1. wurtzite-stannite Cu2HgGeS4 (Pmn21), electrons: HSE06 with spin–orbit coupling S at carrier concentration 1e+18 cm⁻³ and T = 300 K -257 μV/K, S at carrier concentration 1e+19 cm⁻³ and T = 300 K -97 μV/K, S at carrier concentration 1e+20 cm⁻³ and T = 300 K -27 μV/K
2. chalcopyrite copper indium diselenide: r2SCAN (s11 + s12) at T = 0 K 15.7 1/TPa, elastic compliance S13 at 0 K -10.2 1/TPa, elastic compliance S33 at 0 K 25.7 1/TPa
3. Sc2Se2Te (Immm, no. 71), mobile electrons: r2SCAN with spin–orbit coupling (remark: The undoped crystal's own electrons and holes change the coefficient by 10 μV/K or more up to 10¹⁹ per cm³ at 900 K, and the second set's often at heavier doping and lower temperature too. Those values hang on the gap, and on giving electrons and holes the same relaxation time. r2SCAN usually makes a gap too narrow. HSE06 gives these bands a gap of 1.16 eV) S at carrier concentration 1e+18 cm⁻³ and T = 300 K -525 μV/K, S at carrier concentration 1e+19 cm⁻³ and T = 300 K -332 μV/K, S at carrier concentration 1e+20 cm⁻³ and T = 300 K -168 μV/K, S at carrier concentration 1e+21 cm⁻³ and T = 300 K -50 μV/K
4. B2C2Mg (Pnnm, no. 58): r2SCAN avg. on-site spring constant k of Mg 142 N/m, avg. on-site spring constant k of B 440 N/m, avg. on-site spring constant k of C 450 N/m
5. FeSb2F12 (P-1): r2SCAN+U+rVV10 and HSE06 ε∞ 2.17, lattice contribution to the static dielectric constant 2.46, refraction index 1.47, birefringence magnitude 0.005, optical reflectivity at photon energies below Eg 0.037, αel 13.1 Å³ per formula unit
6. Sc4Ge2O (I4/mmm): r2SCAN (s11 + s12) at T = 0 K 4.51 1/TPa, elastic compliance S13 at 0 K -1.59 1/TPa, elastic compliance S33 at 0 K 7.36 1/TPa
7. olivine-type CaGeMnO4: r2SCAN+U single-axis rms displacement u_rms (Ca, 298 K) 0.080 angstrom, single-axis rms displacement u_rms (Mn, 298 K) 0.088 angstrom, single-axis rms displacement u_rms (Ge, 298 K) 0.071 angstrom, single-axis rms displacement u_rms (O, 298 K) 0.087 angstrom
8. BiLuO4 (C2/c, no. 15): r2SCAN static k value 21.9